DFT results

cubic Hf4N (space group No. 221) / r²SCAN / nearest neighbours (Hf–N): 2.25 Å / nearest neighbours (Hf–Hf): 3.18 Å
Mn2ZnGa2 (space group C2/m) / r²SCAN / nearest neighbours (Zn–Ga): 2.48 Å / nearest neighbours (Mn–Mn): 2.65 Å